First-principles data

Zn3Au9Ca2 [C222, orthorhombic]; DFT (r2SCAN); unscreened Drude plasma energy: 5.26 eV; smallest eigenvalue of the unscreened plasma frequency tensor: 5.13 eV; localized surface plasmon resonance quality factor −ε_1/ε_2 at 633 nm: 0.81; solar-weighted absorptance of an optically thick sample: 30 %; visible light transmittance of a 10 nm film: 26 %; width of the hyperbolic region: 0.00 eV
NaScB14 [Imma]; DFT (r2SCAN); electric field gradient (EFG) V_zz at sodium nuclei: 1.18 ×10²¹ V/m²; asymmetry parameter of the electric field gradient at Na: 0.53; magnitude of e²qQ/h at the Na site: 2.97 MHz; Na NQR frequency ν_NQR (highest line): 1.56 MHz; electric field gradient (EFG) V_zz at scandium nuclei: -9.21 ×10²¹ V/m²; asymmetry parameter of the electric field gradient at Sc: 0.85
Sn13Rh4Sr3 [Pm-3n, cubic]; DFT (r2SCAN); avg. Bader charge (Sr): 1.35 e; avg. Bader charge (Rh): -1.03 e; avg. Bader charge (Sn): 0.00 e
CuPdSr2P2 [P-6m2, hexagonal]; DFT (r2SCAN); imaginary part of the interband dielectric function at 0.5 eV: 8.8; imaginary part of the interband dielectric function at 0.75 eV: 1.6; imaginary part of the interband dielectric function at 1 eV: 13; imaginary part of the interband dielectric function at 1.25 eV: 4.8; imaginary part of the interband dielectric function at 1.5 eV: 6.2; imaginary part of the interband dielectric function at 2 eV: 6.6
TlCsGeF6 [P312, trigonal]; DFT (r2SCAN); electric field gradient (EFG) V_zz at germanium nuclei: 0.47 ×10²¹ V/m²; asymmetry parameter of the electric field gradient at Ge: 0.00; magnitude of e²qQ/h at the Ge site: 2.23 MHz; Ge NQR frequency ν_NQR (highest line): 0.372 MHz; electric field gradient (EFG) V_zz at fluorine nuclei: 13.3 ×10²¹ V/m²; asymmetry parameter of the electric field gradient at F: 0.11
Al2Au2AgMgY3 [Amm2, orthorhombic]; DFT (r2SCAN); avg. Bader charge (Y): 1.69 e; avg. Bader charge (Mg): 1.39 e; avg. Bader charge (Ag): -2.45 e; avg. Bader charge (Au): -2.47 e; avg. Bader charge (Al): 0.46 e
C2H10N2O12S4Zn3 [C2/c, monoclinic]; r2SCAN+rVV10; valence-band density-of-states effective mass: 10 m₀; N_v at 300 K: 8.3e+20 cm⁻³; energy spacing of the two uppermost valence bands: 0.00 eV
InMg4Sr [Pmma, orthorhombic]; DFT (r2SCAN); R at λ = 450 nm: 78 %; R at λ = 550 nm: 74 %; R at λ = 633 nm: 73 %; R at λ = 650 nm: 72 %
Pd2Rh7La3 [R-3m, rhombohedral]; DFT (r2SCAN); imaginary part of the interband dielectric function at 3 eV: 18; imaginary part of the interband dielectric function at 5 eV: 8.7
barium gadolinium tantalate [C2/m, monoclinic]; DFT (r2SCAN); average Bader volume of Ba: 23.1 Å3; average Bader volume of Gd: 13.9 Å3; average Bader volume of Ta: 8.9 Å3; average Bader volume of O: 14.1 Å3
MoTa5 [C2/m, monoclinic]; DFT (r2SCAN); R at λ = 450 nm: 49 %; R at λ = 550 nm: 46 %; R at λ = 633 nm: 49 %; R at λ = 650 nm: 51 %
CeTi2O6 [C2/c]; hybrid DFT (HSE06); calculated energy gap: 3.2 eV; vs experimental value: CeTi2O6 (C2/m): band gap 2.7 eV
RbZrCl5 [C2/c]; hybrid DFT (HSE06); calculated energy gap: 4.2 eV
CsPuO5C [P63/mmc, hexagonal]; r2SCAN+U; C–O nearest-neighbor distance: 1.28 Å; Pu–O nearest-neighbor distance: 1.80 Å; Cs–O nearest-neighbor distance: 3.19 Å
AlSc2Y [Immm, orthorhombic]; DFT (r2SCAN); incompressibility: 61 GPa
Au4Mg2YLa [R-3m, rhombohedral]; DFT (r2SCAN); color coordinate L*: 81; CIE a*: 1; CIELAB yellow-blue coordinate b*: 17; CIELAB chroma C*: 17